Computed values

Formula & Case & Theory & Remark & Result \\
\hline
bare Ru(0001) & reaction Hf(NMe2)4 → C8H23HfN4* + H* (by C-H scission; Hf(NMe2)4 = tetrakis(dimethylamido)hafnium) at a full inhibitor layer of butyl(dimethylamino)dimethylsilane (bound by SiMe2(nBu)(NMe2) → SiC8H20N* + ½ H2; 1.9 per nm²), less one molecule per cell,, 1.57 nm² cell, gas at 10 Pa & transition-state theory on optB88-vdW//r2SCAN+rVV10 & not checked against measurements; a higher saddle may lie on the way; an unconfirmed saddle; no path to this product was searched; the inhibitors move aside, over an unknown barrier; with estimated vibrations & log10(k_−1/s⁻¹) for the reverse step at 250 °C 6.4 \\
hydroxylated wurtzite ZnO(0001) (5.6 bridging OH/nm²) & reaction [C4H9S]* + MoO2Cl2 → Cl* + [C4H9S]MoO2Cl at a full inhibitor layer of butanethiol (bound by BuSH + OH* → C4H9S* + H2O; 5.5 per nm²), less one molecule per cell,, 10 Pa gas pressure, 1.44 nm² cell & transition-state theory on HSE06-D3(BJ)//r2SCAN+rVV10 & not checked against measurements; from a constrained structure, not a true saddle; in the adsorbed product the ligand only bridges to the surface; other bonds change too; the polar slab has an unscreened field; the top may be a constrained point on the way into the layer; with estimated vibrations & log10(k_−1/s⁻¹) for the reverse step at 400 °C 5.4 \\
clean (111) surface of platinum & reaction Hf(NMe2)4 → C8H23HfN4* + H* (by C-H scission; Hf(NMe2)4 = tetrakis(dimethylamido)hafnium) at a full inhibitor layer of butanal (bound by butanal → C4H7O* + ½ H2; 5.4 per nm²), less one molecule per cell,, 10 Pa gas pressure, 1.67 nm² cell & transition-state theory on rev-vdW-DF2//r2SCAN+rVV10 & not checked against measurements; a product has no bond to the surface, and might desorb; the reference layer relaxed to a lower form; with estimated vibrations & log10(k_−1/s⁻¹) for the reverse step at 250 °C 7.4 \\
amorphous MoO$_3$ with 4.1 × 10¹⁴ OH/cm² (model of Mo native oxide) & reaction RuCp2 → C10H9Ru* + H* (by C-H scission, and then H2O leaves to the gas, taking the surface's OH with it; RuCp2 = bis(cyclopentadienyl)ruthenium), 10 Pa gas pressure, 1.46 nm² cell & transition-state theory on optB88-vdW//r2SCAN+rVV10 & r2SCAN+rVV10 missed its lab check on sticking probabilities; a lower path may exist; a spin crossing wasn't calculated; a structure isn't fully relaxed; from a constrained structure, not a true saddle; its electronic state is in doubt; one patch of a glass that a learned potential made; the path was followed in a higher electronic state; with estimated vibrations & log10(k_−1/s⁻¹) for the reverse step at 250 °C 0.3; log10 of the reaction probability at 250 °C -7.8 \\
TiN (100), bare & reaction Rh(acac)3 → Rh(acac)2* + acac* (Rh(acac)3 = tris(acetylacetonato)rhodium), 10 Pa gas pressure, 1.78 nm² cell & transition-state theory on optB88-vdW//r2SCAN+rVV10 & r2SCAN+rVV10 missed its lab check on sticking probabilities; a higher saddle may lie on the way & log10(k_−1/s⁻¹) for the reverse step at 250 °C 9.9 \\
clean (111) surface of copper & reaction SiC4H11* → C4H9* + SiH* + H* at a full inhibitor layer of butylsilane (bound by SiH3(nBu) → SiC4H11* + ½ H2; 6.1 per nm²), supercell area of 1.48 nm² & transition-state theory on optB88-vdW//r2SCAN+rVV10 & r2SCAN+rVV10 missed its lab check on layers' densities and losses; a higher saddle may lie on the way; a surface atom is also pulled from its site; other bonds change too; the products may lie far above their lowest places; with estimated vibrations & log10(k_−1/s⁻¹) for the reverse step at 250 °C 8.9 \\
bare W(110) & reaction C8H20NSi* → CH2* + C7H18NSi* at a full inhibitor layer of butyl(dimethylamino)dimethylsilane (bound by SiMe2(nBu)(NMe2) → SiC8H20N* + ½ H2; 2.0 per nm²), 1.48 nm² cell & transition-state theory on r2SCAN+rVV10 & this method missed its lab check on layers' densities and losses; the products may lie far above their lowest places; with estimated vibrations & log10(k_−1/s⁻¹) for the reverse step at 250 °C 2.8 \\
clean (0001) surface of cobalt & reaction Ru(EtCp)(NC4H4) → C11H12NRu* + H* (by C-H scission; Ru(EtCp)(NC4H4) = (ethylcyclopentadienyl)(pyrrolyl)ruthenium), 10 Pa gas pressure, 0.84 nm² cell & transition-state theory on rev-vdW-DF2//r2SCAN+rVV10 & this method missed its lab check on sticking probabilities; a higher saddle may lie on the way; crowded by its periodic images & log10(k_−1/s⁻¹) for the reverse step at 250 °C 9.1 \\
NiSi(010) without adsorbates, in the Pnma convention that takes b as the shortest axis & reaction [C4H9S]* + Hf(NMe2)4 → NMe2* + [C4H9S]Hf(NMe2)3 (Hf(NMe2)4 = tetrakis(dimethylamido)hafnium) at a full inhibitor layer of butanethiol (bound by BuSH → C4H9S* + H*; 4.4 per nm²), less one molecule per cell,, 10 Pa gas pressure, 1.13 nm² cell & transition-state theory on optB88-vdW//r2SCAN+rVV10 & not checked against measurements; from a constrained structure, not a true saddle; other bonds change too; the reference layer relaxed to a lower form; the slab has a lower form; with estimated vibrations & log10(k_−1/s⁻¹) for the reverse step at 250 °C -9.8 \\
NH$_2$/H-terminated Si(100)-(2×1) (one of each per dimer, all NH$_2$ on the same side of the dimer row) & reaction MoOCl4 → MoCl4* + O*, 10 Pa gas pressure, 1.18 nm² cell & transition-state theory on HSE06-D3(BJ)//r2SCAN+rVV10 & r2SCAN+rVV10 missed its lab check on sticking probabilities; with estimated vibrations & log10(k_−1/s⁻¹) for the reverse step at 250 °C -14.6; log10 of the reaction probability at 250 °C 0.0 \\
amorphous Al$_2$O$_3$ surface bearing 7.2 OH groups per nm² & reaction butanal → butanal* (bound by its C and its O, with one of the surface's OH pulled off it and onto the C in the product's settled form), 10 Pa gas pressure, 1.11 nm² cell & transition-state theory on r2SCAN+rVV10 & this method missed its lab check on sticking probabilities; one patch of a glass that a learned potential made; the slab has a lower form & log10(k_−1/s⁻¹) for the reverse step at 250 °C 1.5 \\
disordered RuO2 layer on Ru(0001), with 3.8 OH per nm² (a model of ruthenium's native oxide) & reaction C4H9S* + H2O → BuSH + OH* at a full inhibitor layer of butanethiol (bound by BuSH + OH* → C4H9S* + H2O; 3.8 per nm²), 1.57 nm² cell, gas at 10 Pa & transition-state theory on r2SCAN+rVV10 & this method missed its lab check on layers' densities and losses; a higher saddle may lie on the way; a structure isn't fully relaxed; one patch of a glass that a learned potential made & log10(k_−1/s⁻¹) for the reverse step at 250 °C 11.1; log10 of the reaction probability at 250 °C -13.2 \\
a-Si$_3$N$_4$ slab terminated by NH$_2$ (4.3 nm⁻²) and NH (4.3 nm⁻²) & reaction N-H* + Ir(MeCp)(chd) → N-Ir(chd)* + MeCpH (Ir(MeCp)(chd) = (1,3-cyclohexadiene)(methylcyclopentadienyl)iridium), 10 Pa gas pressure, 1.16 nm² cell & transition-state theory on r2SCAN+rVV10 & this method missed its lab check on sticking probabilities; a higher saddle may lie on the way; includes a surface proton's move; its edge-sharing tetrahedra may be unusually reactive; one patch of a glass that a learned potential made; the slab has a lower form & log10(k_−1/s⁻¹) for the reverse step at 250 °C 7.7 \\
NiAl (110), bare & reaction Ru(tmm)(CO)3 → C7H5O3Ru* + H* (by C-H scission; Ru(tmm)(CO)3 = tricarbonyl(trimethylenemethane)ruthenium), 10 Pa gas pressure, 0.92 nm² cell & transition-state theory on rev-vdW-DF2//r2SCAN+rVV10 & this method missed its lab check on sticking probabilities; a higher saddle may lie on the way; with estimated vibrations & log10(k_−1/s⁻¹) for the reverse step at 250 °C 7.4; log10 of the reaction probability at 250 °C -1.1 \\
hydroxylated hexagonal La2O3(0001), with 10.0 OH per nm² & reaction O-H* + Ru(EtCp)2 → O-Ru(EtCp)* + EtCpH (Ru(EtCp)2 = bis(ethylcyclopentadienyl)ruthenium) at a full inhibitor layer of aniline (bound by aniline + OH* → C6H6N* + H2O; 3.3 per nm²), less one molecule per cell,, 1.20 nm² cell, gas at 10 Pa & transition-state theory on r2SCAN+rVV10 & not checked against measurements; other bonds change too; the slab has a lower form; the surface has many forms, and lower ones may exist; with estimated vibrations & log10(k_−1/s⁻¹) for the reverse step at 250 °C 11.0 \\
wurtzite CoO(0001) with 5.7 bridging OH per nm² (a model of cobalt's native oxide), carrying the product of Ru(dmbd)(CO)3 → Ru(dmbd)(CO)2* + CO & reaction Ru(dmbd)(CO)2* + H2 → Ru(dmbd)(CO)2(H2) (which leaves the surface), 10 Pa gas pressure, 1.40 nm² cell & transition-state theory on rev-vdW-DF2//r2SCAN+rVV10 & not checked against measurements; other bonds change too; this method nearly closes the oxide's gap & log10(k_−1/s⁻¹) for the reverse step at 250 °C 7.2 \\
bare C54-TiSi2(001) & reaction C2H5O* + H2 → EtOH + H* at a full inhibitor layer of ethanol (bound by EtOH → C2H5O* + H*; 5.1 per nm²), 1.57 nm² cell, gas at 10 Pa & transition-state theory on optB88-vdW//r2SCAN+rVV10 & r2SCAN+rVV10 missed its lab check on layers' densities and losses; other bonds change too; the reference surface relaxed to a lower form; the slab has a lower form; the surface rearranged as it relaxed & log10(k_−1/s⁻¹) for the reverse step at 250 °C 10.5; E$_A$ (Arrhenius) for volatile product desorption at 250 °C 1.04 eV; log10 k$_{des}$ (k$_{des}$ in s⁻¹) for the gaseous product at 250 °C 7.1 \\
GaN(0001) with 0.75 ML OH + 0.25 ML H$_2$O on the surface Ga atoms & reaction O-H* + MoCl5 → O-MoCl4* + HCl, 10 Pa gas pressure, 1.05 nm² cell & transition-state theory on HSE06-D3(BJ)//r2SCAN+rVV10 & r2SCAN+rVV10 missed its lab check on sticking probabilities; a higher saddle may lie on the way; a lower, reacted state exists; other bonds change too; the polar slab has an unscreened field; the slab has a lower form & log10(k_−1/s⁻¹) for the reverse step at 250 °C 6.0; log10 of the reaction probability at 250 °C 0.0 \\
amorphous SiO$_2$ surface bearing 4.1 OH groups per nm² & reaction O-H* + Ru(acac)2(CO)2 → O-Ru(acac)(CO)2* + Hacac (Ru(acac)2(CO)2 = bis(acetylacetonato)dicarbonylruthenium) at a full inhibitor layer of (dimethylamino)trimethylsilane (bound by SiMe3(NMe2) + H* → SiC3H9* + C2H7N; 2.8 per nm²), less one molecule per cell,, 10 Pa gas pressure, 1.45 nm² cell & transition-state theory on HSE06-D3(BJ)//r2SCAN+rVV10 & not checked against measurements; from a constrained structure, not a true saddle; one patch of a glass that a learned potential made; the slab has a lower form; the top may be a constrained point on the way into the layer; with estimated vibrations & log10(k_−1/s⁻¹) for the reverse step at 250 °C 11.1; log10 of the reaction probability at 250 °C -11.1 \\
OH-covered m-HfO$_2$($\bar{1}$11) (terminal hydroxyls: 2.3 nm⁻², bridging hydroxyls: 2.3 nm⁻²) & reaction Ru(tmm)(CO)3 → RuC7H6O3* (in which the surface's O-H bond parts; Ru(tmm)(CO)3 = tricarbonyl(trimethylenemethane)ruthenium) at a full inhibitor layer of (dimethylamino)trimethylsilane (bound by SiMe3(NMe2) + H* → SiC3H9* + C2H7N; 3.1 per nm²), 10 Pa gas pressure, 1.31 nm² cell & transition-state theory on HSE06-D3(BJ)//r2SCAN+rVV10 & not checked against measurements; a higher saddle may lie on the way; other bonds change too; with estimated vibrations & log10(k_−1/s⁻¹) for the reverse step at 250 °C 9.9 \\
clean CoSi$_2$(111) surface with Si-Co-Si trilayer termination & reaction MoCl5 → MoCl4* + Cl* at a full inhibitor layer of (dimethylamino)trimethylsilane (bound by SiMe3(NMe2) → SiC5H14N* + H*; 2.7 per nm²), 10 Pa gas pressure, 1.10 nm² cell & transition-state theory on optB88-vdW//r2SCAN+rVV10 & not checked against measurements; from a constrained structure, not a true saddle; includes a rearrangement of the surface; other bonds change too; the inhibitors move aside, over an unknown barrier; the top may be a constrained point on the way into the layer; with estimated vibrations & log10(k_−1/s⁻¹) for the reverse step at 400 °C 2.6 \\
clean (110) surface of molybdenum & reaction C3H9Si* → CH3* + C2H6Si* at a full inhibitor layer of chlorotrimethylsilane (bound by SiMe3Cl → SiC3H9* + Cl*; 2.0 per nm²), supercell area of 1.54 nm² & transition-state theory on rev-vdW-DF2//r2SCAN+rVV10 & r2SCAN+rVV10 missed its lab check on layers' densities and losses; the products may lie far above their lowest places; with estimated vibrations & log10(k_−1/s⁻¹) for the reverse step at 250 °C 9.7 \\
bare Rh(111) & reaction Ru(EtCp)2 → C14H17Ru* + H* (by C-H scission; Ru(EtCp)2 = bis(ethylcyclopentadienyl)ruthenium) at a full inhibitor layer of aniline (bound by aniline → C6H6N* + ½ H2; 3.0 per nm²), 0.99 nm² cell, gas at 10 Pa & transition-state theory on r2SCAN+rVV10 & not checked against measurements; r2SCAN+rVV10's magnetism here may be an artefact; with estimated vibrations & log10(k_−1/s⁻¹) for the reverse step at 250 °C 10.7; log10 of the reaction probability at 250 °C -11.6 \\